Calculated properties

| compound | symmetry | case | theory | remark | result |
|---|---|---|---|---|---|
| cubic BiBa₂SbO₆ | No. 225 | conduction electrons | HSE06 with spin–orbit coupling | - | thermopower at 300 K for a doping level of 1e+18 cm⁻³ -481 uV/K; thermopower at 300 K for a doping level of 1e+19 cm⁻³ -286 uV/K; thermopower at 300 K for a doping level of 1e+20 cm⁻³ -117 uV/K; thermopower at 300 K for a doping level of 1e+21 cm⁻³ -35 uV/K |
| orthorhombic MgCa₂AsP | No. 36 | conduction electrons | r²SCAN with spin–orbit coupling | - | thermopower at 300 K for a doping level of 1e+18 cm⁻³ -420 uV/K; thermopower at 300 K for a doping level of 1e+19 cm⁻³ -228 uV/K; thermopower at 300 K for a doping level of 1e+20 cm⁻³ -77 uV/K; thermopower at 300 K for a doping level of 1e+21 cm⁻³ -40 uV/K |
| monoclinic SnTi₃O₈ | No. 3 | hole-type charge carriers | HSE06 with spin–orbit coupling | - | thermopower at 300 K for a doping level of 1e+18 cm⁻³ 669 uV/K; thermopower at 300 K for a doping level of 1e+19 cm⁻³ 472 uV/K; thermopower at 300 K for a doping level of 1e+20 cm⁻³ 284 uV/K; thermopower at 300 K for a doping level of 1e+21 cm⁻³ 138 uV/K |
| SrSiP2 | I-42d | holes | HSE06 with spin–orbit coupling | - | thermopower at 300 K for a doping level of 1e+18 cm⁻³ 388 uV/K; thermopower at 300 K for a doping level of 1e+19 cm⁻³ 199 uV/K; thermopower at 300 K for a doping level of 1e+20 cm⁻³ 63 uV/K |
| GaAlTe2 | P-6m2 | electrons | r²SCAN with spin–orbit coupling | The undoped crystal's own electrons and holes change the coefficient by 10 μV/K or more up to 10¹⁸ per cm³ at 900 K, and the second set's often at heavier doping and lower temperature too. Those values hang on the gap, and on giving electrons and holes the same relaxation time. r2SCAN usually makes a gap too narrow. HSE06 gives these bands a gap of 1.10 eV | thermopower at 300 K for a doping level of 1e+18 cm⁻³ -506 uV/K; thermopower at 300 K for a doping level of 1e+19 cm⁻³ -308 uV/K; thermopower at 300 K for a doping level of 1e+20 cm⁻³ -126 uV/K; thermopower at 300 K for a doping level of 1e+21 cm⁻³ -30 uV/K |
| normal spinel In₂MgS₄ | - | conduction electrons | r²SCAN with spin–orbit coupling | - | thermopower at 300 K for a doping level of 1e+18 cm⁻³ -471 uV/K; thermopower at 300 K for a doping level of 1e+19 cm⁻³ -276 uV/K; thermopower at 300 K for a doping level of 1e+20 cm⁻³ -108 uV/K; thermopower at 300 K for a doping level of 1e+21 cm⁻³ -28 uV/K |
| cubic Zn₄Te₃Se | No. 215 | conduction electrons | HSE06 with spin–orbit coupling | - | thermopower at 300 K for a doping level of 1e+18 cm⁻³ -270 uV/K; thermopower at 300 K for a doping level of 1e+19 cm⁻³ -129 uV/K; thermopower at 300 K for a doping level of 1e+20 cm⁻³ -43 uV/K |
| cubic Ir₂ZnSe₄ | No. 227 | conduction electrons | HSE06 with spin–orbit coupling | - | thermopower at 300 K for a doping level of 1e+18 cm⁻³ -508 uV/K; thermopower at 300 K for a doping level of 1e+19 cm⁻³ -312 uV/K; thermopower at 300 K for a doping level of 1e+20 cm⁻³ -140 uV/K; thermopower at 300 K for a doping level of 1e+21 cm⁻³ -55 uV/K |
| monoclinic Sn₂Zn₂AsP₃ | No. 5 | hole-type charge carriers | r²SCAN with spin–orbit coupling | The undoped crystal's own electrons and holes change the coefficient by 10 μV/K or more up to 10¹⁸ per cm³ at 900 K, and the second set's often at heavier doping and lower temperature too. Those values hang on the gap, and on giving electrons and holes the same relaxation time. r2SCAN usually makes a gap too narrow. HSE06 gives these bands a gap of 1.37 eV | thermopower at 300 K for a doping level of 1e+18 cm⁻³ 459 uV/K; thermopower at 300 K for a doping level of 1e+19 cm⁻³ 273 uV/K; thermopower at 300 K for a doping level of 1e+20 cm⁻³ 130 uV/K; thermopower at 300 K for a doping level of 1e+21 cm⁻³ 43 uV/K |
| ZnSb2 | P21/c | holes | r²SCAN with spin–orbit coupling | The undoped crystal's own electrons and holes change the coefficient by 10 μV/K or more up to 10¹⁸ per cm³ at 600 K and up to 10¹⁹ at 900 K, and the second set's often at heavier doping and lower temperature too. Those values hang on the gap, and on giving electrons and holes the same relaxation time. r2SCAN usually makes a gap too narrow. HSE06 gives these bands a gap of 0.80 eV | thermopower at 300 K for a doping level of 1e+18 cm⁻³ 446 uV/K; thermopower at 300 K for a doping level of 1e+19 cm⁻³ 251 uV/K; thermopower at 300 K for a doping level of 1e+20 cm⁻³ 79 uV/K; thermopower at 300 K for a doping level of 1e+21 cm⁻³ 15 uV/K |
| orthorhombic NaIO₂F₂ | No. 63 | conduction electrons | r²SCAN with spin–orbit coupling | - | thermopower at 300 K for a doping level of 1e+18 cm⁻³ -702 uV/K; thermopower at 300 K for a doping level of 1e+19 cm⁻³ -504 uV/K; thermopower at 300 K for a doping level of 1e+20 cm⁻³ -305 uV/K; thermopower at 300 K for a doping level of 1e+21 cm⁻³ -114 uV/K |
| tetragonal Sn₂ZnBeAs₄ | No. 82 | conduction electrons | r²SCAN with spin–orbit coupling | The undoped crystal's own electrons and holes change the coefficient by 10 μV/K or more up to 10¹⁸ per cm³ at 900 K, and the second set's often at heavier doping and lower temperature too. Those values hang on the gap, and on giving electrons and holes the same relaxation time. r2SCAN usually makes a gap too narrow. HSE06 gives these bands a gap of 1.09 eV | thermopower at 300 K for a doping level of 1e+18 cm⁻³ -262 uV/K; thermopower at 300 K for a doping level of 1e+19 cm⁻³ -154 uV/K; thermopower at 300 K for a doping level of 1e+20 cm⁻³ -70 uV/K; thermopower at 300 K for a doping level of 1e+21 cm⁻³ -42 uV/K |
| monoclinic Mo₂ZnO₇ | No. 4 | hole-type charge carriers | HSE06 with spin–orbit coupling | - | thermopower at 300 K for a doping level of 1e+18 cm⁻³ 717 uV/K; thermopower at 300 K for a doping level of 1e+19 cm⁻³ 519 uV/K; thermopower at 300 K for a doping level of 1e+20 cm⁻³ 323 uV/K; thermopower at 300 K for a doping level of 1e+21 cm⁻³ 149 uV/K |
| monoclinic SrSiN₂ | No. 14 | conduction electrons | r²SCAN with spin–orbit coupling | - | thermopower at 300 K for a doping level of 1e+18 cm⁻³ -395 uV/K; thermopower at 300 K for a doping level of 1e+19 cm⁻³ -207 uV/K; thermopower at 300 K for a doping level of 1e+20 cm⁻³ -89 uV/K; thermopower at 300 K for a doping level of 1e+21 cm⁻³ -54 uV/K |
| BaSrMg2F8 | I-4 | electrons | HSE06 with spin–orbit coupling | - | thermopower at 300 K for a doping level of 1e+18 cm⁻³ -411 uV/K; thermopower at 300 K for a doping level of 1e+19 cm⁻³ -220 uV/K; thermopower at 300 K for a doping level of 1e+20 cm⁻³ -72 uV/K |
| orthorhombic Mg₂BaSe₃ | No. 71 | conduction electrons | HSE06 with spin–orbit coupling | - | thermopower at 300 K for a doping level of 1e+18 cm⁻³ -381 uV/K; thermopower at 300 K for a doping level of 1e+19 cm⁻³ -192 uV/K; thermopower at 300 K for a doping level of 1e+20 cm⁻³ -59 uV/K |
| orthorhombic NiTiGe | No. 62 | conduction electrons | r²SCAN with spin–orbit coupling | The undoped crystal's own electrons and holes change the coefficient by 10 μV/K or more up to 10²⁰ per cm³ at 300 K, up to 10²¹ at 600 K and up to 10²¹ at 900 K, and the second set's often at heavier doping and lower temperature too. Those values hang on the overlap, and on giving electrons and holes the same relaxation time. HSE06 gives these bands no gap | thermopower at 300 K for a doping level of 1e+18 cm⁻³ -27 uV/K; thermopower at 300 K for a doping level of 1e+19 cm⁻³ -28 uV/K; thermopower at 300 K for a doping level of 1e+20 cm⁻³ -31 uV/K; thermopower at 300 K for a doping level of 1e+21 cm⁻³ -47 uV/K |
| monoclinic Zn₄P₆S₁₈ | No. 12 | hole-type charge carriers | r²SCAN with spin–orbit coupling | - | thermopower at 300 K for a doping level of 1e+18 cm⁻³ 603 uV/K; thermopower at 300 K for a doping level of 1e+19 cm⁻³ 405 uV/K; thermopower at 300 K for a doping level of 1e+20 cm⁻³ 211 uV/K; thermopower at 300 K for a doping level of 1e+21 cm⁻³ 49 uV/K |
| monoclinic ZnNa₂Ge₂S₆ | No. 9 | conduction electrons | r²SCAN with spin–orbit coupling | - | thermopower at 300 K for a doping level of 1e+18 cm⁻³ -536 uV/K; thermopower at 300 K for a doping level of 1e+19 cm⁻³ -340 uV/K; thermopower at 300 K for a doping level of 1e+20 cm⁻³ -160 uV/K; thermopower at 300 K for a doping level of 1e+21 cm⁻³ -22 uV/K |
| orthorhombic ZnMgO₂ | No. 33 | conduction electrons | r²SCAN with spin–orbit coupling | - | thermopower at 300 K for a doping level of 1e+18 cm⁻³ -344 uV/K; thermopower at 300 K for a doping level of 1e+19 cm⁻³ -161 uV/K; thermopower at 300 K for a doping level of 1e+20 cm⁻³ -45 uV/K |
| rhombohedral KCdN₃O₆ | No. 146 | hole-type charge carriers | HSE06 with spin–orbit coupling | - | thermopower at 300 K for a doping level of 1e+18 cm⁻³ 716 uV/K; thermopower at 300 K for a doping level of 1e+19 cm⁻³ 517 uV/K; thermopower at 300 K for a doping level of 1e+20 cm⁻³ 319 uV/K; thermopower at 300 K for a doping level of 1e+21 cm⁻³ 122 uV/K |
| rhombohedral VAg₃Se₃S | No. 160 | hole-type charge carriers | r²SCAN with spin–orbit coupling | The undoped crystal's own electrons and holes change the coefficient by 10 μV/K or more up to 10¹⁸ per cm³ at 600 K and up to 10¹⁹ at 900 K, and the second set's often at heavier doping and lower temperature too. Those values hang on the gap, and on giving electrons and holes the same relaxation time. r2SCAN usually makes a gap too narrow. HSE06 gives these bands a gap of 1.53 eV | thermopower at 300 K for a doping level of 1e+18 cm⁻³ 501 uV/K; thermopower at 300 K for a doping level of 1e+19 cm⁻³ 312 uV/K; thermopower at 300 K for a doping level of 1e+20 cm⁻³ 172 uV/K; thermopower at 300 K for a doping level of 1e+21 cm⁻³ 67 uV/K |
| trigonal Bi₂CaO₆ | No. 162 | conduction electrons | r²SCAN with spin–orbit coupling | - | thermopower at 300 K for a doping level of 1e+18 cm⁻³ -371 uV/K; thermopower at 300 K for a doping level of 1e+19 cm⁻³ -184 uV/K; thermopower at 300 K for a doping level of 1e+20 cm⁻³ -56 uV/K |
| HT-clinoenstatite MgSiO₃ | - | conduction electrons | r²SCAN with spin–orbit coupling | - | thermopower at 300 K for a doping level of 1e+18 cm⁻³ -389 uV/K; thermopower at 300 K for a doping level of 1e+19 cm⁻³ -200 uV/K; thermopower at 300 K for a doping level of 1e+20 cm⁻³ -61 uV/K |